First-principles data

| compound | symmetry | system | method | result |
|---|---|---|---|---|
| MgGa2GeO6 | R-3 | - | HSE06+BSE | spectral reflectance at 589 nm 10.44 %; RI at 589 nm 1.955 |
| Co5CuGa4 | P4/mmm | - | PET-OMat-S (machine-learned potential) | V/N 11.8 Å³ per atom |
| LiZrPdIn | P-43m | - | r2SCAN | E_f -0.54 eV per atom |
| C12H8N2Te4 | P-1 | -1% biaxial strain in the (001) plane | r2SCAN+D3(BJ) | density of electronic states g(E) within roughly 0.4 eV on either side of the Fermi level 0.085 states/eV per atom; strain energy 0.177 meV atom⁻¹; average in-plane stress (tensile positive) -0.260 GPa |
| ReVS2Se2 | P-6m2 | - | r2SCAN+rVV10 | density of electronic states g(E) within roughly 0.2 eV on either side of the Fermi level 0.610 states/eV per atom; spin polarization P close to the Fermi level 2.63 %; maximum local spin moment 0.788 μ_B |
| Pb5SnS5Se | Pm | +2% uniaxial strain along [100] | HSE06 | calculated direct gap Eg,dir 0.807 eV |
| SrPt2SnGe | P4/nmm | - | HSE06 | density of electronic states g(E) within roughly 0.2 eV on either side of the Fermi level 0.370 states/eV per atom |
| MoCoSi | Pnma | - | PET-OMat-S (machine-learned potential) | GH 114.4 GPa; Young's modulus (Voigt–Reuss–Hill average) 294.6 GPa; Poisson's ratio (Hill) 0.288; vL (polycrystal) 6.917 km s⁻¹; aggregate shear-wave velocity VS 3.773 km s⁻¹; Debye temperature derived from elastic moduli 538.3 K |